{"compound": "Si0.5Ge0.5(100)-(2×1), with one Cl on each dimer atom", "system": "surface Si atom (bonded to 2 Ge, and to 2 O of the adsorbate; 1.2 Å below the adsorbate-free surface's top heavy atom) beside intact adsorbed RuO4, coverage 0.82 per nm²", "method": "PBEsol ΔSCF on r2SCAN+rVV10 geometries", "remark": "its lab check passed, but had no case like this; one random arrangement of the alloy; at best metastable, as a reacted form is lower; a bond of the surface opens", "BE(Si 2p3/2) relative to E_vac of the surface prior to adsorption (single-line experimental calibration) [eV]": 106.45, "XPS chemical shift of Si 2p3/2 from the substrate component [eV]": 1.08}
{"compound": "beta-Si3N4 (0001) (clean surface)", "system": "surface Si atom (bonded to 3 N, and to C of the adsorbate; 0.3 Å below the adsorbate-free surface's top heavy atom) beside reacted Mo(CO)6 (split into C5MoO5 (on N and Si) and CO (on N and Si)), coverage 0.67 × 10¹⁴ cm⁻²", "method": "r2SCAN ΔSCF on r2SCAN+rVV10 geometries", "remark": "its lab check passed, but had no case like this; the surface is metastable, as it has a lower form; other products may be lower", "BE(Si 2p3/2) relative to E_vac of the surface prior to adsorption (single-line experimental calibration) [eV]": 107.15, "XPS chemical shift of Si 2p3/2 from the substrate component [eV]": 0.35, "initial-state term of ΔEB(Si 2p3/2) relative to the substrate line [eV]": 0.62, "Si 2p3/2 final-state shift vs. the substrate line [eV]": -0.27}
{"compound": "clean silicon (111) surface with its 2×2 adatom–rest-atom reconstruction", "system": "surface Si atom (bonded to 2 Si, and to In of the adsorbate; 0.8 Å above the adsorbate-free surface's top heavy atom) beside reacted InMe3 (split into CH3In (on Si) and 2 × CH3 (on Si)), coverage 0.65 × 10¹⁴ cm⁻²", "method": "r2SCAN ΔSCF on r2SCAN+rVV10 geometries", "remark": "its lab check passed, but had no case like this; the real surface's full reconstruction is left out; other products may be lower", "BE(Si 2p3/2) relative to E_vac of the surface prior to adsorption (single-line experimental calibration) [eV]": 103.43, "XPS chemical shift of Si 2p3/2 from the substrate component [eV]": -0.65, "initial-state term of ΔEB(Si 2p3/2) relative to the substrate line [eV]": -0.45, "Si 2p3/2 final-state shift vs. the substrate line [eV]": -0.20}
{"compound": "amorphous SiO2 with 4.1 F atoms/nm²", "system": "surface Si atom (bonded to 3 O, and to N of the adsorbate; 1.4 Å below the adsorbate-free surface's top heavy atom) beside reacted Mo(NMe2)4 (inserted into a surface Si-O bond), coverage 0.69 × 10¹⁴ cm⁻²", "method": "r2SCAN ΔSCF on r2SCAN+rVV10 geometries", "remark": "its lab check passed, but had no case like this; one small patch, and a learned potential made the glass; the surface is metastable, as it has a lower form; other products may be lower", "BE(Si 2p3/2) relative to E_vac of the surface prior to adsorption (single-line experimental calibration) [eV]": 109.02, "XPS chemical shift of Si 2p3/2 from the substrate component [eV]": -0.49, "initial-state term of ΔEB(Si 2p3/2) relative to the substrate line [eV]": -0.07, "Si 2p3/2 final-state shift vs. the substrate line [eV]": -0.42}
{"compound": "bare C54-TiSi2(001)", "system": "surface Si atom (bonded to Si and 4 Ti, and to B of the adsorbate; 0.2 Å below the adsorbate-free surface's top heavy atom) beside intact adsorbed BMe3, coverage 0.64 per nm²", "method": "PBEsol ΔSCF on r2SCAN+rVV10 geometries", "remark": "its lab check passed, but had no case like this; the thin slab distorts; the surface is metastable, as it has a lower form; a bond of the surface opens", "binding energy of the Si 2p3/2 photoemission line (zero at the Fermi level, calibrated using one measured line) [eV]": 99.05, "XPS chemical shift of Si 2p3/2 from the substrate component [eV]": -0.11}